Crystal  Symmetry  System  Method  Remark  Result
Sb4 Sc3 Th1  #65  -  r²SCAN+rVV10  -  volume 27.1 Å³/atom
Al1 Cu1 Na2 P2  #72  -  r²SCAN+rVV10  -  binding energy of a hydrogen-like donor 67.2 meV; orbital radius of a hydrogen-like donor 8.8 Å; static permittivity that screens a point charge 12.3
Fe1 Ga1 Mn1  #62  -  DFT-r2SCAN  -  volume 13.2 Å³/atom
Ba1 Cu1  #194  -  vdW-DF3-opt2  -  computed band gap 0.00 eV
Ir2 Ti2 Y1  #139  -  DFT-r2SCAN  -  shear modulus 37 GPa; Young's modulus 102 GPa
Cu1 Mg1 Zr2  #99  -  DFT-r2SCAN  -  volume 19.9 Å³/atom
beta-gallium monosulfide  #194  -  the RPA on parting layers (on PBEsol's orbitals, with r²SCAN+rVV10's spacing and relaxation)  -  exfoliation energy by the RPA 13.5 meV/Å²
N3 Y2 Zr2  #166  -  DFT-r2SCAN  the magnetic order is undecided  largest atomic moment 0.15 μB; magnetisation 0.11 T; size of the spin polarisation at Fermi level 3 %; lead of parallel spins over the best other order 1 meV per magnetic atom
Ag1 Ca1 Zn1(31-2)  #12  -  DFT-r2SCAN  -  surface energy 0.77 J/m2
C2 N1 Zr3  #164  -  DFT (LDA)  -  volume 12.2 Å³/atom
Ba3 Bi2 O9 Ru1  #165  -  DFT-r2SCAN  -  largest atomic moment 1.63 μB; magnetisation 0.00 T; size of the spin polarisation at Fermi level 0.00 %; lead of parallel spins over the best other order -10 meV per magnetic atom
Rb16MnFe15F48  Fmmm  -  r²SCAN+U  -  density 4.50 g/cm³; energy above competing phases 0 meV/atom
K1 Sb1 Zn1(0001)  #194  -  DFT-r2SCAN  may be polar  surface energy 0.68 J/m2
Ir1 O7 Sc3  #6  -  DFT-r2SCAN  -  formation energy -2.83 eV/atom
Zr2Co2Pb  P4/mbm  (110) surface, slab: large  the study of adsorption in BEEF-vdW (on RPBE's structures)  -  spread of the adsorption energy of H over BEEF-vdW's ensemble 0.08 eV
Ag2 Cd1 Ge1 Se2 Te2(11-1)  #5  -  DFT-r2SCAN  may be polar  surface energy 0.31 J/m2
Cu2 Ge2 La1(112)  #139  -  DFT-r2SCAN  -  work function 4.01 eV
lanthanum stannate (La2Sn2O7)  #227  -  DFT-HSE06  -  complexity factor of the electrons in HSE06 1; electron mass in HSE06, in the lightest direction 0.35 mₑ; electron mass in HSE06, in the heaviest direction 0.35 mₑ; least vertical distance from the electrons' band to the next, near its edge, in HSE06 1.83 eV; assured complexity factor of the electrons in HSE06 1; assured density-of-states mass of the electrons in HSE06 0.35 mₑ
Ni3 Si1 Zr2(11-22)  #194  ISPIN = 1  DFT-r2SCAN  -  work function 4.06 eV
As1 O3 Sc1  #62  -  DFT-HSE06  -  computed least direct gap 3.74 eV
Ag4 Ca1 Ce1  #44  -  DFT-r2SCAN  -  formation energy -0.25 eV/atom
Be2 Cu1 Ga1 Te4  #82  -  r²SCAN+rVV10  -  bulk modulus 60 GPa
U2Pt3Al  P63/mmc  -  DFT-r2SCAN  -  largest atomic moment 2.01 μB; magnetisation 0.00 T; size of the spin polarisation at Fermi level 0.00 %; lead of parallel spins over the best other order -99 meV per magnetic atom
SbAsSe3  Pnma  neutral Se vacancy  r²SCAN+rVV10  -  change of the net moment by a vacancy 0.00 μB
zircon-type gadolinium chromate(V)  -  -  r²SCAN+U  -  shear modulus 46 GPa; Young's modulus 124 GPa
In1 S3 Sc1  #12  -  DFT-r2SCAN  -  shear modulus 31 GPa; Young's modulus 76 GPa
copper germanium sulphide (Cu2GeS3)  #44  -  DFT-HSE06  -  volume 18.6 Å³/atom
MnFe5Al6  C2/m  -  DFT-r2SCAN  -  largest atomic moment 3.24 μB; magnetisation 0.00 T; size of the spin polarisation at Fermi level 0.00 %; lead of parallel spins over the best other order -65 meV per magnetic atom
Cu1 Zr54  #12  ISPIN = 1  DFT-r2SCAN  -  formation energy 0.05 eV/atom
Mo9 Se11  #63  -  DFT-r2SCAN  the magnetic order is undecided  largest atomic moment 0.17 μB; magnetisation 0.00 T; size of the spin polarisation at Fermi level 0.00 %; lead of parallel spins over the best other order 0.0 meV per magnetic atom
ThTaB4  Cmmm  no spin  r²SCAN+rVV10  -  density 10.82 g/cm³; cohesive energy 7.33 eV/atom; states at Fermi level 0.211 per eV per atom
ScRhAl5  P4/mmm  (113) surface  DFT-r2SCAN  -  surface energy 1.63 J/m2